- CaCuMg5Zn (space group Imm2): PET-OMat-S (machine-learned potential) (remark: doubtful: the cell and its end members may not have kept one structure) mixing enthalpy with respect to Immm CaMg5Cu2 and Immm CaMg5Zn2 -0.028 meV atom⁻¹